An H atom (of a hydroxyl; nearest O at 0.975 and 2.16 Å; its O has Ga at 1.93 Å (which has 4 O), Zn at 2.18 Å (4 O)) at interstitial H (charge +1; as a hydroxyl; nearest metals Ga at 2.4 Å, Zn at 2.5 Å, Zn at 2.7 Å, Zn at 2.7 Å and Zn at 3.2 Å) in InGaZnO₄ (amorphous, low density, 4.75 g/cm³) was studied in DFT-r2SCAN (remark: such values missed their lab check, which had only other elements; a learned potential made the glass), where its C_Q(²H) equals 0.270 MHz and its ηQ equals 0.05.